Cr3Ir7 in #38, double counting: fixed, bands: pbesol, kelvin: 600 by PBEsol+DMFT at 600 K with a fixed double counting, paramagnetic => PM-state E_gap (DMFT) 0.0 eV, mass enhancement m*/m from DFT+DMFT 1.21, Sommerfeld constant per formula unit calculated within DMFT 20.3 mJ/(mol K²), largest screened local moment along one axis from paramagnetic DMFT 0.40 μ_B, largest instantaneous local magnetic moment along one axis from DMFT 2.15 μ_B
HfTi2C in Cmmm by PBEsol+DMFT at 600 K with a fixed double counting, paramagnetic => PM-state E_gap (DMFT) 0.0 eV, mass enhancement m*/m from DFT+DMFT 1.13, Sommerfeld constant per formula unit calculated within DMFT 8.5 mJ/(mol K²), largest instantaneous local magnetic moment along one axis from DMFT 1.59 μ_B, largest screened local moment along one axis from paramagnetic DMFT 0.13 μ_B
FeNiAs in #6 by r²SCAN+DMFT at 600 K with a fixed double counting, paramagnetic => PM-state E_gap (DMFT) 0.0 eV, largest instantaneous local magnetic moment along one axis from DMFT 2.33 μ_B, largest screened local moment along one axis from paramagnetic DMFT 1.76 μ_B
ScVO3 in #62, u: 8.0, double counting: following, bands: r2scan, kelvin: 600 by r²SCAN+DMFT at 600 K with U = 8 eV, paramagnetic => PM-state E_gap (DMFT) 1.8 eV, largest screened local moment along one axis from paramagnetic DMFT 1.92 μ_B, largest instantaneous local magnetic moment along one axis from DMFT 2.11 μ_B
MnFeAl in P63/mmc, double counting: fixed, bands: r2scan, kelvin: 600 by r²SCAN+DMFT at 600 K with a fixed double counting, paramagnetic => PM-state E_gap (DMFT) 0.0 eV, local magnetic moment at long times in dynamical mean-field theory 2.97 μ_B, largest instantaneous local magnetic moment along one axis from DMFT 3.26 μ_B
Mo3CoB3 in #63 by r²SCAN+DMFT at 600 K with a fixed double counting, paramagnetic => PM-state E_gap (DMFT) 0.0 eV, mass enhancement m*/m from DFT+DMFT 1.17, Sommerfeld constant per formula unit calculated within DMFT 7.5 mJ/(mol K²), instantaneous local moment (DFT+DMFT) 1.718 μ_B, local magnetic moment at long times in dynamical mean-field theory 0.11 μ_B
BaCeAu4Ge4 in #99 by PBEsol+DMFT at 600 K with a fixed double counting and no 4f levels on trivalent Ce, paramagnetic => PM-state E_gap (DMFT) 0.0 eV, instantaneous local moment (DFT+DMFT) 0.589 μ_B, mass enhancement m*/m from DFT+DMFT 1.00, local magnetic moment at long times in dynamical mean-field theory 0.01 μ_B, Sommerfeld constant per formula unit calculated within DMFT 8.5 mJ/(mol K²)
Hf3Fe2Si3 in #63 by PBEsol+DMFT at 600 K with a fixed double counting, paramagnetic => PM-state E_gap (DMFT) 0.0 eV, mass enhancement m*/m from DFT+DMFT 1.31, Sommerfeld constant per formula unit calculated within DMFT 20.7 mJ/(mol K²), largest instantaneous local magnetic moment along one axis from DMFT 1.78 μ_B, largest screened local moment along one axis from paramagnetic DMFT 0.41 μ_B
ZrNbGa in I4/mmm by r²SCAN+DMFT at 600 K with a fixed double counting, paramagnetic => PM-state E_gap (DMFT) 0.0 eV, mass enhancement m*/m from DFT+DMFT 1.05, Sommerfeld constant per formula unit calculated within DMFT 6.6 mJ/(mol K²), largest instantaneous local magnetic moment along one axis from DMFT 1.71 μ_B, largest screened local moment along one axis from paramagnetic DMFT 0.10 μ_B
Mn2CoGe in #119 by PBEsol+DMFT at 600 K with a fixed double counting, paramagnetic => PM-state E_gap (DMFT) 0.0 eV, largest instantaneous local magnetic moment along one axis from DMFT 3.21 μ_B, largest screened local moment along one axis from paramagnetic DMFT 2.90 μ_B
TaMn2B4 in #71, u: 5.8, j: 0.64, double counting: fixed, bands: pbesol, kelvin: 510 by PBEsol+DMFT at 510 K with U = 5.8 eV, J = 0.64 eV and a fixed double counting, paramagnetic => PM-state E_gap (DMFT) 0.0 eV, mass enhancement m*/m from DFT+DMFT 3.37, Sommerfeld constant per formula unit calculated within DMFT 83.3 mJ/(mol K²), largest screened local moment along one axis from paramagnetic DMFT 1.31 μ_B, largest instantaneous local magnetic moment along one axis from DMFT 2.23 μ_B
ZrTi2S in #63 by PBEsol+DMFT at 600 K with a fixed double counting, paramagnetic => PM-state E_gap (DMFT) 0.0 eV, mass enhancement m*/m from DFT+DMFT 1.19, Sommerfeld constant per formula unit calculated within DMFT 7.2 mJ/(mol K²), instantaneous local moment (DFT+DMFT) 1.646 μ_B, local magnetic moment at long times in dynamical mean-field theory 0.16 μ_B
Mn2ZnN in #63 by r²SCAN+DMFT at 600 K with a fixed double counting, paramagnetic => PM-state E_gap (DMFT) 0.0 eV, largest instantaneous local magnetic moment along one axis from DMFT 3.17 μ_B, largest screened local moment along one axis from paramagnetic DMFT 2.77 μ_B
Mn13Fe3 in #38 by r²SCAN+DMFT at 600 K with a fixed double counting, paramagnetic => PM-state E_gap (DMFT) 0.0 eV, largest instantaneous local magnetic moment along one axis from DMFT 3.31 μ_B, largest screened local moment along one axis from paramagnetic DMFT 2.95 μ_B
Hf2MoIn in P4/mmm by PBEsol+DMFT at 600 K with a fixed double counting, paramagnetic => PM-state E_gap (DMFT) 0.0 eV, mass enhancement m*/m from DFT+DMFT 1.04, Sommerfeld constant per formula unit calculated within DMFT 5.6 mJ/(mol K²), largest instantaneous local magnetic moment along one axis from DMFT 1.68 μ_B, largest screened local moment along one axis from paramagnetic DMFT 0.08 μ_B
Mn3FeAl4 in #139, double counting: fixed, bands: pbesol, kelvin: 600 by PBEsol+DMFT at 600 K with a fixed double counting, paramagnetic => PM-state E_gap (DMFT) 0.0 eV, local magnetic moment at long times in dynamical mean-field theory 2.65 μ_B, largest instantaneous local magnetic moment along one axis from DMFT 3.01 μ_B
Y3NiAlS7 in #173, double counting: following, bands: r2scan, kelvin: 600 by r²SCAN+DMFT at 600 K with no U on the anions, paramagnetic => PM-state E_gap (DMFT) 1.71 eV, largest screened local moment along one axis from paramagnetic DMFT 1.64 μ_B, largest instantaneous local magnetic moment along one axis from DMFT 1.75 μ_B
L10 MnGa in #123 by r²SCAN+DMFT at 600 K with a fixed double counting, paramagnetic => PM-state E_gap (DMFT) 0.0 eV, largest instantaneous local magnetic moment along one axis from DMFT 3.19 μ_B, local magnetic moment at long times in dynamical mean-field theory 2.85 μ_B
Co9Ge4B2 in #121 by r²SCAN+DMFT at 600 K with a fixed double counting, paramagnetic => PM-state E_gap (DMFT) 0.0 eV, mass enhancement m*/m from DFT+DMFT 1.49, largest instantaneous local magnetic moment along one axis from DMFT 1.40 μ_B, largest screened local moment along one axis from paramagnetic DMFT 0.26 μ_B
Co5Al4Ge in P4/mmm by r²SCAN+DMFT at 600 K with a fixed double counting, paramagnetic => PM-state E_gap (DMFT) 0.0 eV, mass enhancement m*/m from DFT+DMFT 1.46, Sommerfeld constant per formula unit calculated within DMFT 19.3 mJ/(mol K²), instantaneous local moment (DFT+DMFT) 1.319 μ_B, local magnetic moment at long times in dynamical mean-field theory 0.24 μ_B
Y3Ni6Zn5 in #71, u: 0.1, j: 0.0, double counting: fixed, bands: r2scan, kelvin: 600 by r²SCAN+DMFT at 600 K with U = 0.1 eV, J = 0 eV and a fixed double counting, paramagnetic => PM-state E_gap (DMFT) 0.0 eV, mass enhancement m*/m from DFT+DMFT 1.00, Sommerfeld constant per formula unit calculated within DMFT 18.3 mJ/(mol K²), largest screened local moment along one axis from paramagnetic DMFT 0.03 μ_B, largest instantaneous local magnetic moment along one axis from DMFT 0.933 μ_B
Zr5NiSb3 in P63/mcm by PBEsol+DMFT at 600 K with a fixed double counting, paramagnetic => PM-state E_gap (DMFT) 0.0 eV, mass enhancement m*/m from DFT+DMFT 1.04, Sommerfeld constant per formula unit calculated within DMFT 18.2 mJ/(mol K²), largest instantaneous local magnetic moment along one axis from DMFT 1.06 μ_B, largest screened local moment along one axis from paramagnetic DMFT 0.07 μ_B
VTc2Ge in Fm-3m by r²SCAN+DMFT at 600 K with a fixed double counting, paramagnetic => PM-state E_gap (DMFT) 0.0 eV, mass enhancement m*/m from DFT+DMFT 1.14, Sommerfeld constant per formula unit calculated within DMFT 4.8 mJ/(mol K²), instantaneous local moment (DFT+DMFT) 1.665 μ_B, local magnetic moment at long times in dynamical mean-field theory 0.07 μ_B
TiNbAs in #62 by PBEsol+DMFT at 600 K with a fixed double counting, paramagnetic => PM-state E_gap (DMFT) 0.0 eV, mass enhancement m*/m from DFT+DMFT 1.16, Sommerfeld constant per formula unit calculated within DMFT 5.1 mJ/(mol K²), instantaneous local moment (DFT+DMFT) 1.71 μ_B, local magnetic moment at long times in dynamical mean-field theory 0.11 μ_B
LaVGe3 in #194, double counting: fixed, bands: pbesol, kelvin: 600 by PBEsol+DMFT at 600 K with a fixed double counting, paramagnetic => PM-state E_gap (DMFT) 0.0 eV, mass enhancement m*/m from DFT+DMFT 1.25, Sommerfeld constant per formula unit calculated within DMFT 5.2 mJ/(mol K²), largest screened local moment along one axis from paramagnetic DMFT 0.30 μ_B, largest instantaneous local magnetic moment along one axis from DMFT 1.91 μ_B
TiSe5 in #63 by PBEsol+DMFT at 600 K with a fixed double counting, paramagnetic => PM-state E_gap (DMFT) 0.0 eV, largest instantaneous local magnetic moment along one axis from DMFT 1.51 μ_B, largest screened local moment along one axis from paramagnetic DMFT 0.01 μ_B
Mg3IrO6 in #146, u: 4.7, double counting: following, bands: pbesol, kelvin: 600 by PBEsol+DMFT at 600 K with U = 4.7 eV, paramagnetic => PM-state E_gap (DMFT) 0.5 eV, largest screened local moment along one axis from paramagnetic DMFT 1.97 μ_B, largest instantaneous local magnetic moment along one axis from DMFT 2.362 μ_B
Y4Co4Ga in #12 by r²SCAN+DMFT at 600 K with a fixed double counting, paramagnetic => PM-state E_gap (DMFT) 0.0 eV, mass enhancement m*/m from DFT+DMFT 1.39, Sommerfeld constant per formula unit calculated within DMFT 34.2 mJ/(mol K²), largest instantaneous local magnetic moment along one axis from DMFT 1.44 μ_B, largest screened local moment along one axis from paramagnetic DMFT 0.35 μ_B
CsCl-type TiCo, double counting: fixed, kelvin: 600 by r²SCAN+DMFT at 600 K with a fixed double counting, paramagnetic => PM-state E_gap (DMFT) 0.0 eV; vs experiment: TiCo (Pm-3m): band gap 0 eV (a metal, no gap)
PdAsS in #198 by PBEsol+DMFT at 600 K with a fixed double counting, paramagnetic => PM-state E_gap (DMFT) 0.0 eV, mass enhancement m*/m from DFT+DMFT 1.06, Sommerfeld constant per formula unit calculated within DMFT 3.6 mJ/(mol K²), largest instantaneous local magnetic moment along one axis from DMFT 0.88 μ_B, largest screened local moment along one axis from paramagnetic DMFT 0.10 μ_B
Tm2Ni2Cd3 in #65 by r²SCAN+DMFT at 600 K with a fixed double counting, paramagnetic (remark: 4f levels left out; 4f moments left out) => PM-state E_gap (DMFT) 0.0 eV, mass enhancement m*/m from DFT+DMFT 1.07, Sommerfeld constant per formula unit calculated within DMFT 7.4 mJ/(mol K²), largest instantaneous local magnetic moment along one axis from DMFT 0.96 μ_B, largest screened local moment along one axis from paramagnetic DMFT 0.02 μ_B
Nb2Mn3Co in #194 by r²SCAN+DMFT at 600 K with a fixed double counting, paramagnetic => PM-state E_gap (DMFT) 0.0 eV, largest instantaneous local magnetic moment along one axis from DMFT 2.15 μ_B, largest screened local moment along one axis from paramagnetic DMFT 0.61 μ_B